Calculated properties

Within SCAN, the ordered AlP₀.₅As₀.₅ (100) surface [Pca2₁] (13.6 Å film) is found to have an E_vac − E_CBM of 4.12 eV.
InVTi [I4mm] was studied in DFT (LDA), where its N(E) within ~0.4 eV of E_F equals 1.161 states/eV per atom, its degree of spin polarisation around E_F equals -1.74 % and its highest spin moment of any atom equals 1.003 Bohr magnetons.